DFT results

DFT (r2SCAN) gives orthorhombic Cu5 Sn1 (Cmmm) a volume of 13 Å³ per atom.
hybrid DFT (HSE06) predicts that orthorhombic Cu1 Fr1 O2 (Cmcm) (remark: doubtful) has a mean electron effective mass of 1.40 electron masses.